With HSE06+D3, we obtain for HfSe3 (P21/m) an energy of formation of -1.21 eV per atom.

With r²SCAN, we obtain for BiCuOSe (P4/nmm, no. 129) an energy of formation of -0.72 eV per atom.

With r²SCAN, we obtain for ScHfPt<sub>2</sub>SnBi (P-4m2, no. 115) an energy of formation of -1.06 eV per atom.

With r²SCAN, we obtain for Al2SnO5 (Pbam) an energy of formation of -2.68 eV per atom.

With HSE, we obtain for CdIn<sub>2</sub>SnO<sub>6</sub> (R3, no. 146) an energy of formation of -1.52 eV per atom.

With r2SCAN+rVV10, we obtain for TlSbTe<sub>2</sub> (R-3m, no. 166) an energy of formation of -0.24 eV per atom.

With r²SCAN, we obtain for Na2BaMo2O8 (C2/c) an energy of formation of -2.42 eV per atom.

Calculations on BaSrGaTaO<sub>6</sub> (F-43m, no. 216) with PBE0 yield an energy of formation of -2.86 eV per atom.

Calculations on AcMg2Ag4 (I4/mmm) with r²SCAN yield an energy of formation of -0.27 eV per atom.

With r²SCAN, we obtain for ordered Cs<sub>1.5</sub>K<sub>0.5</sub>ReN<sub>3</sub> (C2/m, no. 12) an energy of formation of -0.48 eV per atom.

With HSE06+D3, we obtain for SrBi2O4 (C2/c) an energy of formation of -1.74 eV per atom.

With r²SCAN, we obtain for LaPtSb<sub>3</sub> (Pbcm, no. 57) an energy of formation of -0.84 eV per atom.

Calculations on Ta<sub>3</sub>C<sub>2</sub>S (R3m, no. 160) with r²SCAN yield an energy of formation of -0.76 eV per atom.

Calculations on Mg<sub>2</sub>Ga<sub>2</sub>O<sub>5</sub> (C2/m, no. 12) with r²SCAN yield an energy of formation of -2.48 eV per atom.

With r²SCAN, we obtain for Ti<sub>6</sub>Ru<sub>6</sub>AsP<sub>5</sub> (P-62m, no. 189) an energy of formation of -1.04 eV per atom.

With r2SCAN+rVV10, we obtain for Pb<sub>5</sub>Bi<sub>3</sub> (Cmmm, no. 65) an energy of formation of 0.05 eV per atom.

Calculations on Li2TiMoO6 (No. 146) with r2SCANh yield an energy of formation of -2.57 eV per atom.

With r²SCAN, we obtain for half-Heusler HfPtGe (F-43m, no. 216) an energy of formation of -1.09 eV per atom.

With r2SCAN+U, we obtain for LuCu<sub>6</sub>Ta<sub>7</sub>O<sub>22</sub> (C2, no. 5) an energy of formation of -2.55 eV per atom.

Calculations on CsHgGaS3 (C2/c) with r2SCAN+rVV10 yield an energy of formation of -0.91 eV per atom.

Calculations on Fe<sub>5</sub>Ga (Cmmm, no. 65) with r²SCAN yield an energy of formation of -0.07 eV per atom.

Calculations on VSbO4 (I41/amd) with r2SCAN+rVV10 yield an energy of formation of -2.03 eV per atom.

Calculations on Sc<sub>2</sub>IrAl (F-43m, no. 216) with r²SCAN yield an energy of formation of -0.79 eV per atom.

With r²SCAN, we obtain for Co<sub>3</sub>RhSn<sub>3</sub>Ge<sub>3</sub>Te<sub>6</sub> (R-3, no. 148) an energy of formation of -0.24 eV per atom.